Relaxed structures from a DFT study of the gas-phase abstraction Ni(Me-amd)2 + CH3 → Ni(CH3NC(CH2)NCH3)(Me-amd) + CH4; Me-amd: N,N'-dimethylacetamidinate

They can include metastable forms and fragments. Learned potentials proposed many of the starting structures.

A free molecule (8 C, 17 H, 4 N and 1 Ni atoms, doublet), relaxed in ωB97X-D3(BJ):
30
pbc="F F F"
Ni -0.312 0.166 0.337
C -0.876 3.457 -1.396
H -1.636 3.55 -2.173
H -0.195 4.293 -1.228
C -0.778 2.261 -0.604
N 0.12 2.033 0.36
C 1.241 2.891 0.638
H 1.755 2.53 1.54
H 0.926 3.931 0.84
H 1.985 2.915 -0.182
N -1.545 1.173 -0.733
C -2.485 0.972 -1.803
H -2.002 0.87 -2.794
H -3.051 0.048 -1.615
H -3.221 1.794 -1.868
C -1.42 -2.645 -0.569
H -1.581 -3.615 -0.065
H -2.415 -2.228 -0.785
H -0.927 -2.845 -1.54
N -0.69 -1.718 0.256
C 0.474 -1.976 0.834
C 1.172 -3.308 0.866
H 2.017 -3.3 0.159
H 0.497 -4.127 0.59
H 1.581 -3.503 1.868
N 0.967 -0.856 1.346
C 2.319 -0.726 1.823
H 3.07 -0.744 1.009
H 2.584 -1.525 2.539
H 2.428 0.232 2.352

A free molecule (8 C, 17 H, 4 N and 1 Ni atoms, quartet), relaxed in ωB97X-D3(BJ):
30
pbc="F F F"
Ni -0.129 0.026 0.056
C -3.824 0.68 1.12
H -4.01 1.119 2.101
H -4.681 0.448 0.487
C -2.493 0.415 0.672
N -1.357 0.663 1.377
C -1.397 1.243 2.694
H -1.862 2.248 2.705
H -0.368 1.353 3.067
H -1.946 0.613 3.422
N -2.198 -0.117 -0.512
C -3.195 -0.489 -1.486
H -3.798 0.375 -1.821
H -2.692 -0.905 -2.37
H -3.889 -1.26 -1.105
C 2.892 0.54 1.584
H 3.577 1.332 1.227
H 2.371 0.938 2.468
H 3.51 -0.311 1.927
N 1.91 0.16 0.597
C 2.213 -0.359 -0.569
C 3.604 -0.643 -1.073
H 4.374 -0.367 -0.343
H 3.707 -1.714 -1.308
H 3.786 -0.087 -2.006
N 1.118 -0.624 -1.302
C 1.192 -1.198 -2.622
H 0.172 -1.319 -3.016
H 1.667 -2.198 -2.631
H 1.746 -0.562 -3.339
